Within r2SCAN+D3(BJ), InAlS₂Se in Cmc2₁, orthorhombic is found to have a hole mass (harmonic mean over directions) of 0.840 m_e.
Pt₃Ir₂CuAl₆ in Cmmm, orthorhombic (using the Pt₃Ni₂CuAl₆ cell parameters) was studied in AM05, where its density of states within about 0.4 eV of the Fermi level equals 0.307 states/eV per atom.